triclinic AgInCl3Br in P1 by LDA → polycrystalline shear modulus in the Voigt-Reuss-Hill approximation 3.44 GPa, E_VRH 9.57 GPa, Poisson's ratio νH in the Hill approximation 0.391, longitudinal wave velocity of the polycrystalline aggregate 2.143 km/s, isotropic aggregate VS 0.907 km/s
triclinic Rb2LuGaBrCl5 in P1 by PET-OMAD-S (machine-learned potential) (remark: doubtful) → polycrystalline shear modulus in the Voigt-Reuss-Hill approximation 9.38 GPa, E_VRH 24.59 GPa, highest Γ-point phonon frequency of the simulation cell 243.3 cm^-1, Poisson's ratio νH in the Hill approximation 0.311, longitudinal wave velocity of the polycrystalline aggregate 3.055 km/s, isotropic aggregate VS 1.600 km/s
V5Cu in Cmmm by MACE-MPA-0 (machine-learned potential) → polycrystalline shear modulus in the Voigt-Reuss-Hill approximation 46.45 GPa, E_VRH 125.8 GPa, Poisson's ratio νH in the Hill approximation 0.355, longitudinal wave velocity of the polycrystalline aggregate 5.539 km/s, isotropic aggregate VS 2.627 km/s, Debye temperature from elastic wave velocities 373.4 K
orthorhombic K2Li4BiAs in Pmm2 by Hartree-Fock → polycrystalline shear modulus in the Voigt-Reuss-Hill approximation 10.51 GPa, E_VRH 26.11 GPa, highest Γ-point phonon frequency of the simulation cell 428.1 cm^-1, mixing enthalpy with respect to Pmmn KLi2Bi and Pmmn KLi2As 12.79 meV per atom, Poisson's ratio νH in the Hill approximation 0.242, longitudinal wave velocity of the polycrystalline aggregate 3.306 km/s
tetragonal Pb4HgTeSe4 in I4/m by PET-OMAD-S (machine-learned potential) → polycrystalline shear modulus in the Voigt-Reuss-Hill approximation 16.18 GPa, E_VRH 43.63 GPa, elastic stiffness c11 74.46 GPa, elastic stiffness c12 41.11 GPa, elastic stiffness c13 20.26 GPa, elastic stiffness c33 121.9 GPa
Hg2Zn3Se2Te3 in R3m by PBEsol → polycrystalline shear modulus in the Voigt-Reuss-Hill approximation 18.55 GPa, E_VRH 49.51 GPa, elastic stiffness c11 76.96 GPa, elastic stiffness c12 36.01 GPa, elastic stiffness c13 33.04 GPa, elastic stiffness c33 91.62 GPa
tetragonal Sn13C in I-4m2 by PET-OMat-S (machine-learned potential) → polycrystalline shear modulus in the Voigt-Reuss-Hill approximation 19.44 GPa, E_VRH 50.11 GPa, elastic stiffness c11 66.14 GPa, elastic stiffness c12 21.94 GPa, elastic stiffness c13 30.85 GPa, elastic stiffness c33 55.74 GPa
hexagonal Sc2TeSe in P-6m2 by PET-OMAD-S (machine-learned potential) → polycrystalline shear modulus in the Voigt-Reuss-Hill approximation 39.67 GPa, E_VRH 101.4 GPa, elastic stiffness c11 111.0 GPa, elastic stiffness c12 35.32 GPa, elastic stiffness c13 73.99 GPa, elastic stiffness c33 122.1 GPa
triclinic CaWSeO3 in P1 by PET-OMAD-S (machine-learned potential) → polycrystalline shear modulus in the Voigt-Reuss-Hill approximation 22.07 GPa, E_VRH 58.97 GPa, highest Γ-point phonon frequency of the simulation cell 887.0 cm^-1, Poisson's ratio νH in the Hill approximation 0.336, longitudinal wave velocity of the polycrystalline aggregate 3.941 km/s, isotropic aggregate VS 1.958 km/s
cubic Ni2In in Fd-3m by MACE-MPA-0 (machine-learned potential) → polycrystalline shear modulus in the Voigt-Reuss-Hill approximation 37.59 GPa, E_VRH 102.0 GPa, elastic stiffness c11 158.4 GPa, elastic stiffness c12 99.03 GPa, elastic stiffness c44 44.00 GPa, Poisson's ratio νH in the Hill approximation 0.357
orthorhombic Ga5AsSb4 in Imm2 by PET-OMAD-S+D3(BJ) (machine-learned potential) → polycrystalline shear modulus in the Voigt-Reuss-Hill approximation 29.25 GPa, E_VRH 74.79 GPa, Poisson's ratio νH in the Hill approximation 0.279, estimated Vickers hardness (empirical correlation) 4.417 GPa, longitudinal wave velocity of the polycrystalline aggregate 4.071 km/s, isotropic aggregate VS 2.256 km/s
rhombohedral ScGa2AlN4 in R-3m by PET-MAD-S 1.6 (machine-learned potential) → polycrystalline shear modulus in the Voigt-Reuss-Hill approximation 137.8 GPa, E_VRH 348.9 GPa, elastic stiffness c11 494.5 GPa, elastic stiffness c12 156.8 GPa, elastic stiffness c13 97.31 GPa, elastic stiffness c33 545.2 GPa